We ran PBEsol on monoclinic rubidium superoxide(010) in C2/c, #15 (4.5-Å-thick slab) and found that its work function is 3.4 eV.